First-principles data

crystal	symmetry	case	functional	remark	formation energy E_f [eV]
Ba₂PdAg₃Sb₄	P-4m2	neutral Ba vacancy, 30-atom cell, μi = μi(pure element)	r²SCAN	-	4.11
TiV₂Ir	P4₂/mmc	neutral vanadium on the Ir site, 32-atom cell, μi = μi(pure element)	PET-OMAD-S (machine-learned potential)	-	2.21
Mg₂La	P6₃/mmc	neutral Mg vacancy (site 1 of 2), lanthanum-rich, 36 atoms/cell	GGA-PBEsol	-	1.13
ordered In₀.₇₅Ga₀.₂₅Se₀.₇₅S₀.₂₅	-	neutral S on the In site (next to 1 Ga and 3 Se) in a sheet, 32-atom cell, μi = μi(pure element)	SevenNet-l3i5+D3(BJ) (machine-learned potential)	-	1.68
ordered GaP₀.₂₅As₀.₇₅	Cm	neutral As on the Ga site (site 1 of 8), 32-atom cell, μi = μi(pure element)	LDA	doubtful: it includes the strain energy of another functional's geometry	2.11
LaY₅Al₄	P4/mmm	neutral La vacancy, 40-atom cell, μi = μi(pure element)	HSE	doubtful: it includes the strain energy of another functional's geometry	1.70
Pt₂PdSi₄	R-3m	neutral native Si interstitial, 28-atom cell, μi = μi(pure element)	MACE-MPA-0 (machine-learned potential)	doubtful	1.01
Co4PtNiAl2	C2/m	neutral Co vacancy (next to 4 Al, 4 Co, 3 Ni and 1 Pt), 32-atom cell, from the pure elements	MACE-MPA-0 (machine-learned potential)	-	1.18
Co₃In₇	Im-3m	neutral Co on the In site (7-fold site), indium-rich, 40 atoms/cell	AM05	doubtful: it includes the strain energy of another functional's geometry	1.40
TiNb15	Pm-3m	neutral Nb vacancy (site 1 of 4), 32-atom cell, Ti-rich	HSE	doubtful: it includes the strain energy of another functional's geometry	2.59
ScNi₂Au	P4/mmm	neutral Au on the Ni site, 32-atom cell, μi = μi(pure element)	GGA-PBEsol	-	0.59
HfTa4VC4	P2/m	neutral C interstitial, 30-atom cell, from the pure elements	optB88-vdW	doubtful: it includes the strain energy of another functional's geometry	0.18
In₂Al₄As₃Sb₃	P3m1	neutral Al on the Sb site (site 2 of 3), 48-atom cell, μi = μi(pure element)	GGA-PBEsol	doubtful	2.12
InTaOBr₄	P1	neutral Br vacancy (site 1 of 2), 28-atom cell, μi = μi(pure element)	r2SCAN+rVV10+SOC	-	2.86
Cs₂HgF₆	Fm-3m	neutral F vacancy, 36-atom cell, μi = μi(pure element)	r²SCAN	-	0.58
Mo₃Ni₂N	P4₁32	neutral N vacancy, 24-atom cell, μi = μi(pure element)	MACE-MPA-0 (machine-learned potential)	-	1.51
MnFe2PtNi2	Pmmm	neutral Ni-on-Mn antisite, 36-atom cell, from the pure elements	r²SCAN	doubtful	0.51
ordered Ta₀.₅Nb₀.₅C	R3m	neutral C vacancy (site 1 of 2), 28-atom cell, μi = μi(pure element)	r2SCAN-L	doubtful: it includes the strain energy of another functional's geometry	1.95
ordered In₀.₅Ga₀.₅P₀.₅As₀.₅	R3m	neutral Ga vacancy (site 4 of 4), 48-atom cell, μi = μi(pure element)	r2SCAN+D3(BJ)	doubtful: it includes the strain energy of another functional's geometry	4.04
V₃Ir₄Al₈	Pm-3m	neutral native Al interstitial, 30-atom cell, μi = μi(pure element)	PET-OMat-S (machine-learned potential)	-	0.62
Hf2GaAl3	R-3m	neutral Al-on-Ga antisite, 24-atom cell, from the pure elements	GGA-PBEsol	-	0.11
PbGeP₂O₈	C2/c	neutral Ge vacancy, 48-atom cell, μi = μi(pure element)	GGA-PBEsol	-	11.42
LaCuPdSb₂	P4/nmm	neutral B in an interstitial position, 40-atom cell, μi = μi(pure element)	GGA-PBEsol	-	2.28
MgPt₄PdSb	P4/mmm	neutral Mg vacancy, 28-atom cell, μi = μi(pure element)	PET-MAD-S 1.6 (machine-learned potential)	-	3.65
ordered In₀.₂₅Ga₀.₇₅P₀.₇₅Sb₀.₂₅	Pmm2	neutral In vacancy, 32-atom cell, μi = μi(pure element)	r²SCAN	-	1.64
MnRhAsO	P4/nmm	neutral Rh vacancy, 32-atom cell, from the pure elements	r²SCAN	-	2.30
NbMoNi₂Al₄	P-4m2	neutral Mo vacancy, 32-atom cell, μi = μi(pure element)	r²SCAN	-	0.81
MnFe₄CoNi₂	P2/m	neutral Mn on the Co site, 32-atom cell, μi = μi(pure element)	HSE	doubtful: it includes the strain energy of another functional's geometry	2.29
Mg2IrAl3	P63/mmc	neutral Ir-on-Al antisite, 36-atom cell, from the pure elements	OFR2	doubtful: it includes the strain energy of another functional's geometry	-0.87
Ti₄SiC₂Sb	P-6m2	neutral Sb vacancy, 32-atom cell, μi = μi(pure element)	r2SCAN+SOC	doubtful	0.55
TaNi	P4/mmm	neutral Ta on the Ni site, nickel-rich, 32 atoms/cell	HSE	doubtful: it includes the strain energy of another functional's geometry	1.50
Hf₂CoAl₈	P4/mmm	neutral Al vacancy (site 3 of 3), 33-atom cell, μi = μi(pure element)	GGA-PBEsol	-	1.95